Calculated properties

Crystal, Symmetry, Case, Functional, Remark, Result
Si₃N₄ film on the Si(111) substrate, -, Si atom (bonded to 1 H at 1.46 Å and 3 N at 1.67 to 1.82 Å; 3.6 Å into the amorphous Si3N4 from the interface) in a stack, PBEsol ΔSCF on HSE06 geometries, atoms' shifts narrowly missed their lab check; one small model of the interface; the frozen core made Si's shifts 12% too large in test molecules; includes this model's interface dipole, core-level shift (CLS) of Si 2p from its mean binding energy at interior sites of the silicon layer 2.26 eV; initial-state shift ΔEB of the Si 2p level relative to its mean in the interior of the silicon 0.91 eV; core-hole screening contribution to the Si 2p shift with respect to the average line inside the elemental silicon 1.35 eV
calcium–chromium neutral-atom pair in isolation, -, "energies in the center-of-mass system, collision at zero impact parameter, lowest state found", scalar-relativistic ωB97M-V, not checked against measurements, r_min at 1 eV 2.222 Å; r_min at 3 eV 1.878 Å; r_min at 10 eV 1.467 Å; r_min at 30 eV 1.200 Å; r_min at 100 eV 0.922 Å; r_min at 300 eV 0.698 Å
gas-phase dissociative ionization e⁻ + GaMe3(CO) → GaMe3 + CO⁺ + 2 e⁻, -, -, ωB97M-V//ωB97X-D3(BJ), not checked against measurements, thermodynamic threshold energy at 0 K 14.37 eV
clean (111) surface of copper, -, "reaction HfCp(NMe2)3 → C11H22HfN3* + H* (by C-H scission; HfCp(NMe2)3 = (cyclopentadienyl)tris(dimethylamido)hafnium) at a full inhibitor layer of 1,2,4-triazole (bound by triazole → C2H2N3* + ½ H2; 5.4 per nm²), 1.48 nm² supercell, gas pressure 10 Pa", transition-state theory on optB88-vdW//r2SCAN+rVV10, "not checked against measurements; an unconfirmed saddle; the inhibitors move aside, over an unknown barrier; with estimated vibrations", kB T² d ln k/dT for the reaction from the adsorbed state at 250 °C 1.40 eV; log10(k/s⁻¹) from the adsorbed state at 250 °C -0.4; base-10 logarithm of the reverse rate coefficient in s⁻¹ at 250 °C -1.2; log10 γ (γ = reaction probability per collision) at 250 °C -4.3
"EtOH adsorbed on hydroxylated wurtzite ZnO(10-10), with 3.0 terminal OH, 3.0 bridging OH and 3.0 H2O per nm²", -, "not dissociated, surface concentration 0.75E14 cm-2", r2SCAN+rVV10, -, Bader net charge on the adsorbed molecule or its fragments -0.01 e; E_vac(after adsorption) − E_vac(before adsorption) -0.12 eV
Cu₃Al intermetallic, "Pmmn, No. 59", "randomly distributed Cu vacancies, concentration 8% on the copper sublattice, 6.2 per 100 sites overall", DFT-PBEsol, "a cell changed shape, which a film might not allow", "root-mean-square displacement of atoms from their ideal lattice positions 0.10 Å; largest principal strain against the perfect crystal at equal volume (in any cell, uncertain by up to 2 points) 4.0 %"
cyclo[CH(O)CH₂CHCHCHCH]_ads → cyclo[CCH₂CH(O)CHCHCH]_ads + H_ads at the molybdenum (110) surface, -, -, harmonic transition-state theory on optB88-vdW//rev-vdW-DF2, the same calculation in rev-vdW-DF2 missed its lab check on barriers, "base-10 logarithm of the forward reaction rate constant in s⁻¹ at 200 °C 7.5; base-10 logarithm of the forward reaction rate constant in s⁻¹ at 300 °C 8.5; base-10 logarithm of the forward reaction rate constant in s⁻¹ at 400 °C 9.2; log10 of the site-normalized backward rate constant in s⁻¹ at unit coverages, 300 °C 4.6"
hydroxylated m-HfO₂(-111) with terminal and bridging OH coverages of 2.3 and 2.3 nm⁻², -, "O atom (bonded to H and C, and to Hf of the surface; donating an H bond to O) of intact adsorbed iPrOH, adsorption density 0.76 nm⁻²", PBEsol ΔSCF on r2SCAN+rVV10 geometries, "its lab check passed, but had no case like this", "EB(O 1s) (adsorbate-free surface E_vac = 0, calibrated to one experimental line) 537.63 eV; binding energy offset of the oxygen 1s photoemission peak from the substrate's own peak 2.29 eV"
"La/Ta co-substituted Pca2₁ Hf₀.₅Zr₀.₅O₂ (La on 12.5% of cation sites, Ta on 12.5% of cation sites)", -, "fully relaxed Hf₁₂Zr₁₂La₄Ta₄O₆₄ supercell, one special quasi-random structure", r2SCAN+rVV10, not checked against measurements; the polar phase is strongly distorted, unit-cell dimension a 5.363 Å; b-axis length 5.106 Å; lattice constant c 5.160 Å
H₃PO₄-induced scission of the Si–O linkage of Si(OH)₃-OH in the aqueous phase, -, "3 added explicit waters, c(etchant) = 1 mol/L, along the associative path", r2SCAN-D4/SMD//B3LYP-D4, this method missed its lab check; the change with temperature is unreliable, log10 of the reaction rate per bond in 1/s from the Eyring equation at 80 °C with 1 M etchant 3.4; log10 of the reaction rate per bond in 1/s from the Eyring equation at 160 °C with 1 M etchant 3.1
C5H5 overlayer on Al-terminated Al₃Ta(110), -, surface cell area 1.4 nm², rev-vdW-DF2, "a forced packing, past saturation", work function at a coverage of 5.0 per nm² 4.16 eV
an isolated pair of neutral Mn and Sr atoms, -, "lowest electronic state found, relative to the separate atoms", scalar-relativistic MP2, not checked against measurements, pair interaction energy at an interatomic distance of 0.35 Å 4351.8 eV; pair interaction energy at an interatomic distance of 0.4 Å 2990.2 eV; pair interaction energy at an interatomic distance of 0.45 Å 2139.4 eV; pair interaction energy at an interatomic distance of 0.5 Å 1571.9 eV; pair interaction energy at an interatomic distance of 0.6 Å 888.2 eV; pair interaction energy at an interatomic distance of 0.7 Å 523.9 eV
"barium-doped HfO₂ in the polar Pca2_1 phase, Ba on 3.12% of cation sites with compensating V_O on 1.56% of O sites", -, "(111) film, εxx = εyy = +1%, single SQS cell (Hf₃₁BaO₆₃)", DFT-PBEsol, not checked against measurements, "mean static relative permittivity at constant strain 23.6; low-frequency dielectric constant along the growth direction at constant strain 22.8; direction-averaged optical permittivity 5.11; εaa(0) at fixed strain, a being the long axis 21.2; ε22(0), electronic plus ionic, at fixed strain 25.3; ε33^S (static, polar axis c) 24.3"
HfSiO4, I41/amd, "vacancy of Hf, net spin 1 μB at charge -1 and 0 μB at charge -2", DD-r2SCAN, one charge is never the lowest (negative U); such values missed their lab check, "E_rel (q = -1, from the q = -2 geometry) 1.44 eV; S (q = -1, from the q = -2 geometry) 35; energy of the effective phonon mode at charge -1, 1D configuration coordinate for the -1/-2 transition 36 meV; E_rel (q = -2, from the q = -1 geometry) 1.64 eV; S (q = -2, from the q = -1 geometry) 34; energy of the effective phonon mode at charge -2, 1D configuration coordinate for the -1/-2 transition 43 meV"
gas-phase dissociative ionization e⁻ + AlH3(NEtMe2) → AlH2(NEtMe2) + H⁺ + 2 e⁻, -, -, ωB97M-V//ωB97X-D3(BJ), not checked against measurements, thermodynamic threshold energy at 0 K 17.31 eV
(101)-oriented alpha-cristobalite SiO₂ with 4.9 Q3 Si-OH surface sites per nm², -, "band of the rock of CH3 bonded to C (mixed with the wag of CH2 bonded to C and Si; C-C stretch of CH2 bonded to C and Si; the higher in wavenumber of 2 such; one mode per cell) at the reacting site after the step O-H* + Si(nPr)Cl3 → O-Si(nPr)Cl2* + HCl, cell area 1.6 nm²", rev-vdW-DF2, not checked against measurements; the product may have lower forms, IR intensity per cell from the dynamic dipole normal to the surface 0.1 km/mol